Crystal  Space group  System  Method  Remark  Result  observed
In4Se3S  R3m  at 1 GPa  HSE06+D3(BJ)  -  calculated band gap 1.28 eV  -
GaAlB2N4  R3m  at 5 GPa  r2SCAN  -  lattice constant a 2.847 Å; lattice constant c 28.17 Å; density 4.393 g/cm³; mean distance to the nearest neighbour 1.655 Å; shortest distance from Ga to its first shell of neighbours 1.850 Å; longest distance from Ga to its first shell of neighbours 1.922 Å  -
AuCoS2  R-3m  -  PBEsol  -  shear modulus (Hill average) 46.19 GPa; Young's modulus (Hill average) 123.5 GPa; elastic constant C11 174.1 GPa; elastic constant C12 68.80 GPa; elastic constant C13 89.17 GPa  -
NaICl2  C2/c  +2% biaxial strain in the (001) plane, other dimensions held  HSE06  -  calculated band gap 2.68 eV  -
chalcopyrite CuBSe2  -  -1.5% uniaxial strain parallel to [110]  r2SCAN  -  static permittivity 9.9  -
tetragonal calcium tungstate  I4_1/amd  -  HSE06  -  calculated band gap 5.93 eV  -
CaClI  C2/m  at 2 GPa  PBEsol+D3  -  lowest optical phonon at the zone centre (negative if imaginary) 42.02 cm⁻¹  -
tetragonal AgPt  P4/nmm  constrained to the RuPt lattice  r2SCAN  -  density of states within about 0.2 eV of the Fermi level 0.687 states/eV per atom; mean Fermi velocity 5.051 10⁵ m/s; Drude plasma energy (mean over directions) 6.758 eV; Drude plasma energy (in the basal plane) 7.498 eV; resistivity times mean free path, ρλ (mean over directions) 8.075 10⁻¹⁶ Ω m²; resistivity times mean free path, ρλ (in the basal plane) 6.574 10⁻¹⁶ Ω m²  -
monoclinic Ac4N2O3  C2/m  -  PBEsol  -  lowest optical phonon at the zone centre (negative if imaginary) 50.35 cm⁻¹  -
cubic YPdCd4  F-43m  -  HSE06  -  calculated band gap 0.00 eV  -
stannite CuZn2InS4  I-42m  +2.4% uniaxial strain along [110], other dimensions held  r2SCANh  -  calculated band gap 1.78 eV  -
trigonal Ba3SrTa2O9  P-3m1  -  LDA  -  calculated smallest direct gap 3.521 eV  -
trigonal ordered W0.5Mo0.5S0.25Se1.75  P3m1  -  GFN1-xTB (tight binding)  doubtful: it relaxed to a cell whose proportions differ from the given one's by over 8%  calculated smallest direct gap 0.608 eV  -
trigonal NaMgAgF6  P312  -  HSE06  doubtful: a missing or small moment may come from starting with too little spin, or none  density of states within about 0.2 eV of the Fermi level 1.028 states/eV per atom  -
Sr4ZnAu  P4/mmm  -  PET-OMat-S (machine-learned potential)  -  energy of formation -0.27 eV per atom  -
orthorhombic Ca2Pd2Si  Immm  -  HSE06  doubtful: it includes the strain energy of another functional's geometry  energy of formation -0.84 eV per atom  -
LaRu2Si2N  I4/mmm  +3% uniaxial strain along [110]  HSE06  -  density of states within about 0.2 eV of the Fermi level 0.112 states/eV per atom; energy relative to the unstrained cell 9.004 meV/atom; uniaxial stress, positive in tension 5.937 GPa  -
orthorhombic Cd3PbSe4  Pmmm  -  r2SCAN+SOC  -  volume 24.5 Å³ per atom  -
MgBeGe2P4  I-4  -3.6% biaxial strain in the (001) plane  r2SCAN  -  lattice constant a 5.232 Å; lattice constant c 11.05 Å; density 3.321 g/cm³; mean distance to the nearest neighbour 2.241 Å; shortest distance from Ge to its first shell of neighbours 2.317 Å; longest distance from Ge to its first shell of neighbours 2.326 Å  -
trigonal ordered W0.75Mo0.25S0.5Se1.5  P3m1  +0.75% (0001) biaxial strain  PET-OMat-S+D3(BJ) (machine-learned potential)  -  energy relative to the unstrained cell 1.544 meV/atom; mean in-plane stress, positive in tension 1.696 GPa  -
tetragonal ordered Ga0.8Al0.2P  I-4  -  PBEsol  -  energy of formation -0.44 eV per atom  -
trigonal ordered Hf1.5Zr0.5CS  P3m1  -  PBEsol  -  elastic constant C33 350.6 GPa; elastic constant C44 162.2 GPa; Poisson's ratio (Hill average) 0.214; longitudinal speed of sound in a polycrystal 5.995 km/s; transverse speed of sound in a polycrystal 3.614 km/s; elastic Debye temperature 486.6 K  -
orthorhombic ordered Si0.5Ge0.5  Imm2  -2.4% (001) biaxial strain  PBEsol on HSE06 bands + spin-orbit coupling  doubtful  electron mobility at 300 K (mean over directions) 5604 cm²/(V s); electron mobility at 300 K (in the strained plane, on average) 4813 cm²/(V s); electron mobility at 300 K (normal to the strained plane) 7186 cm²/(V s); hole mobility at 300 K (mean over directions) 1860 cm²/(V s); hole mobility at 300 K (in the strained plane, on average) 1999 cm²/(V s); hole mobility at 300 K (normal to the strained plane) 1584 cm²/(V s)  -
tetragonal Y6Co4NiPd  I4/mmm  -1.2% uniaxial strain parallel to [100]  HSE06  -  calculated band gap 0.00 eV  -
LaW2SiGeC  P4mm  -  HISS+SOC  -  volume 16.4 Å³ per atom  -
tetragonal ZrSnO4  I4_1/a  -  PBEsol  -  energy of formation -2.56 eV per atom  -
cubic perovskite calcium stannate  Pm-3m  -  PBE0  -  calculated smallest direct gap 4.797 eV  -
weberite-type La3TaO7  Cmcm  -1% uniaxial strain parallel to [010]  r2SCAN  -  longest distance from Ta to its first shell of neighbours 2.003 Å; mean transverse strain 0.192 %  -
rhombohedral magnesium bromide  R-3m  -  HSEsol  -  calculated smallest direct gap 5.480 eV  MgBr2 (P-3m1): band gap = 8.2 eV
Nb2SiP  P4mm  -  r2SCAN-L  -  volume 16.0 Å³ per atom  -
orthorhombic tungsten trioxide  Pbcn  +0.5% uniaxial strain parallel to [100]  PBEsol  -  lowest optical phonon at the zone centre (negative if imaginary) 24.07 cm⁻¹  -
hcp iron  -  +0.75% (11-20) biaxial strain  LDA  -  lowest optical phonon at the zone centre (negative if imaginary) 248.9 cm⁻¹  -